DFT results

crystal, space group, system, functional, remark, result, observed
PdAu2AgIn, P3m1, -, DFT-r2SCAN, -, ΔH_f -0.2 eV atom⁻¹, -
SnPtS2TeSe, C2/m, -1.2% strain applied along the [010] axis, N12-SX, -, computed VBM–CBM gap 1.3 eV, -
Ga3AlN3As, Pm, +1.2% (001) biaxial strain, vdW-DF-cx, -, N(E) within ~0.2 eV of E_F 0.047 states/eV per atom, -
K3F2Br, Immm, -, DFT-HSE06, -, lowest ω_opt(Γ) (< 0 if imaginary) 48.77 1/cm, -
Ca2HgO2Cl2, C2/m, -, DFT (LDA), -, volume per atom 19 Å^3/atom, -
InAlN2, R-3m, at 2.5 gigapascals, DFT (LDA), -, computed VBM–CBM gap 1.9 eV, "Al0.5In0.5N (alloy, wurtzite, P63mc): optical gap = 2.56 eV (film, sputtered on sapphire, degenerate n-type 10^20-10^21 cm-3, Burstein-Moss shifted)"
LuScS2Br2, Pmm2, -, HSE06+D3, -, computed VBM–CBM gap 3.3 eV, -
WVRh6, P-6m2, -, MACE-MPA-0 (machine-learned potential), -, lowest ω_opt(Γ) (< 0 if imaginary) 104.4 1/cm, -
MnSn, P213, -, DFT-r2SCAN, without LO-TO splitting, ω_max(Γ) 187 1/cm, -
LaAgF4, P4/mmm, -, WC, -, ΔH_f -3.1 eV atom⁻¹, -
BaAu2Ga2, I4/mmm, -, DFT-r2SCAN, -, lowest ω_opt(Γ) (< 0 if imaginary) 57.25 1/cm, -
Mg2Si, Fm-3m, +1% uniaxial strain along [111], DFT-HSE06, -, cell length a 6.343 angstrom; crystal density 1.996 g/cm^3; mean nearest-neighbor separation 2.741 angstrom; shortest Si–X distance (X in the first shell) 2.741 angstrom; longest Si bond length in the first coordination shell 2.765 angstrom; average transverse strain -0.169 %, "unstrained Mg2Si (Fm-3m): density = 1.94 g/cm³ (300 K); unstrained Mg2Si (antifluorite, Fm-3m): a = 6.338 Å (298 K)"
ZrHfS3Te, P3m1, -, DFT-HSE06, -, computed VBM–CBM gap 0.0 eV, -
RhPtCu4, P4/mmm, -, HISS, -, N(E) within ~0.2 eV of E_F 0.395 states/eV per atom, -
Cs2SrF4, I4/mmm, -0.5% (001) biaxial strain, DFT-r2SCAN, -, volume per atom 24 Å^3/atom, -
W2S5O, C2/m, -, PET-MAD-S 1.6 (machine-learned potential), doubtful: it relaxed to a cell whose proportions differ from the given one's by over 8%, bulk modulus 40 GPa, -
K2Na2HgAs2, R-3m, -, DFT-PBEsol, -, bulk modulus 18 GPa, -
La2In2SiGe3, P3m1, -, DFT-PBEsol, -, aggregate compressional wave velocity V_P 4.040 km/s; transverse elastic wave velocity in the polycrystal 2.129 km/s; Θ_D (elastic) 246.1 K, -
Hf3C2N, P-3m1, "+5.4% shear, axes [0001] and [1-100]", DFT-r2SCAN, -, mean nearest-neighbor separation 2.237 angstrom; shortest N–X distance (X in the first shell) 2.237 angstrom; longest N bond length in the first coordination shell 2.375 angstrom, -
RbCoF6, R-3m, using the RbIrF6 cell parameters, HSEsol, -, computed VBM–CBM gap 2.8 eV, -
HgMg3SeTe3, Amm2, -, DFT-PBEsol, -, hole effective mass (harmonic mean over directions) 0.276 m_0; isotropic shear modulus μ (Hill approximation) 12.63 GPa; modulus of elasticity (Hill average) 34.22 GPa; Γ-point frequency of the computational cell's topmost phonon branch 287.3 1/cm; ν_VRH 0.355; aggregate compressional wave velocity V_P 3.414 km/s, -
GeS2, P42/nmc, "+1.2% shear, axes [100] and [001]", PBEsol on HSE06 bands+SOC, -, "spherically averaged electron mobility μ_n (300 K) 293.2 cm²/Vs; μ_h (300 K, directional average) 10.03 cm²/Vs", -
RbPCl3F, P1, -, DFT-r2SCAN, -, lowest ω_opt(Γ) (< 0 if imaginary) 37.90 1/cm; ε_∞ (isotropic average) 2.616; direction-averaged n(0) 1.617, -
TaNb2Co6Cu3, Immm, -, DFT-HSE06, -, "N(E) within ~0.4 eV of E_F 0.225 states/eV per atom; energy of mixing ΔE_mix (reference states: NbCo2Cu and TaCo2Cu, both in space group Fm-3m) 0.399 meV per atom", -